DFT results

HSE run on HfO2 [Pca21], Y on Hf's site, net spin 1 μB at charge 0 and 0 μB at charge -1 (remark: the same atoms are lower as another defect; from an extrapolated curve; such barriers missed their lab check, and real ones can be far lower) finished: classical capture barrier from the configuration-coordinate curves (hole capture at charge -1) = 0.05 eV, Marcus capture barrier (hole capture at charge -1) = 0.07 eV
r2SCAN with HSE06 band edges run on tetragonal BaTiO3 [P4mm], W on Ba's site (remark: the perfect host is probably unstable at 0 K; a charge may not be stable) finished: zero phonon line (hole capture at charge +3) = 2.34 eV, relaxation energy (hole capture at charge +3) = 0.84 eV, mean phonon energy (hole capture at charge +3) = 69 meV, classical barrier to nonradiative capture (hole capture at charge +3) = 0.67 eV, emission width at 300 K (hole capture at charge +3) = 0.61 eV
r2SCAN+rVV10//rev-vdW-DF2 run on CH2CNC on the (111) surface of rhodium (remark: the same calculation in rev-vdW-DF2 missed its lab check; the slab's lower magnetic state isn't used) finished: formation energy (against CH4(g), NH3(g) and H2(g)) = 4.56 eV
LAK on r2SCAN geometries run on amorphous Ga-Zn oxide (Ga:Zn = 1:1), Zn atom (bonded to 3 O and 1 H; to 4 O without the defect; 1.66 Å from the defect) at an O vacancy holding one H (charge -1; as H on metal; the missing O was bonded to 2 Ga and 2 Zn; nearest metals Ga at 1.3 Å, Zn at 1.8 Å, Zn at 2.1 Å, Zn at 3.2 Å and Zn at 3.4 Å) (remark: such values missed their lab check; a learned potential made the glass; metals trap two of the electrons, and in HSE06 such forms are almost never as stable as charge +1) finished: quadrupole coupling C_Q of ⁶⁷Zn = 25.7 MHz
transition-state theory with Eckart tunneling on ωB97M-V//ωB97X-D3(BJ) run on gas-phase silylation reaction Ir(CH2CHCH2)(CO)3 + SiH4 → Ir(SiH3)(CO)3 + CH3CHCH2 (remark: not checked against measurements; part of the path wasn't followed, so the barrier may be higher; one step's saddle wasn't found in DFT) finished: log10 of the reaction probability per collision (100 °C, high-pressure limit) = -11.6, log10 of the reaction probability per collision (200 °C, high-pressure limit) = -10.0, log10 of the reaction probability per collision (300 °C, high-pressure limit) = -8.9, log10 of the reaction probability per collision (400 °C, high-pressure limit) = -8.0
r2SCAN+rVV10 run on NiAl(001)/BaTiO3(001)/NiAl(001) capacitor (P4mm film, Ni-terminated electrodes) under short-circuit boundary conditions, thickness 17 cation planes, terminated by BaO, NiAl in the CsCl structure strained to match the ferroelectric, abrupt junctions, single-domain state, plane 1 at the interface that P points away from (remark: not checked against measurements) finished: out-of-plane polar cation-anion offset in cation plane 7 = 0.11 Å, out-of-plane polar cation-anion offset in cation plane 8 = 0.13 Å, out-of-plane polar cation-anion offset in cation plane 9 = 0.11 Å, out-of-plane polar cation-anion offset in cation plane 10 = 0.13 Å, out-of-plane polar cation-anion offset in cation plane 11 = 0.11 Å, out-of-plane polar cation-anion offset in cation plane 12 = 0.13 Å
HSE run on anatase TiO2 [I41/amd], interstitial Si, in the lowest form on its migration path (remark: not checked against measurements) finished: relaxation volume (charge +4, Fermi level at the valence band top) = 14.1 Å³, relaxation volume (charge +4, Fermi level at the conduction band bottom) = 13.2 Å³
r2SCAN+rVV10 run on bare germanium (001) wafer surface, 2×1 reconstructed, reaction Ga (adatom) + Ge (top layer) → Ga (top layer) + Ge (adatom) (an adatom's exchange into the top layer), 2.56 nm² slab cell finished: zero-point correction to the activation barrier = -0.01 eV, zero-point correction to the reaction energy = 0.00 eV
r2SCAN+rVV10 run on layered hexagonal phase of Al0.83Sc0.17N with an yttrium cation fraction of 2.08%, constrained to stay flat, zero stress, one Al39Sc8YN48 special quasirandom structure (SQS) finished: mean Bader charge of Al = 2.52 e, mean Bader charge of Y = 1.95 e, mean Bader charge of Sc = 1.88 e, mean Bader charge of N = -2.40 e
rev-vdW-DF2//r2SCAN+rVV10 run on initially bare Cu(110), after adsorbing 8.4 I per nm², reaction I(g) → I(surface), 0.72 nm² cell (remark: r2SCAN+rVV10 missed its lab check; a rebuilt layer, which a real surface needn't reach) finished: mean reaction energy (from zero up to this coverage) = -2.57 eV
HSE06 on r2SCAN+rVV10 geometries run on Pca2₁ Hf0.5Zr0.5O2 with La on 3.12% and Ta on 3.12% of the cation sites, zero stress, single Hf15Zr15LaTaO64 SQS, homogeneous polarization switching via the tetragonal phase finished: theoretical band gap (at the transition state) = 5.5 eV
B2GP-PLYP-D3(BJ)//ωB97X-D3(BJ) run on the gas-phase ion-pair formation e⁻ + ZnH(SiMe3) → Zn(SiMe3)⁺ + H⁻ + e⁻ (remark: not checked against measurements) finished: thermochemical threshold energy at 0 K = 8.44 eV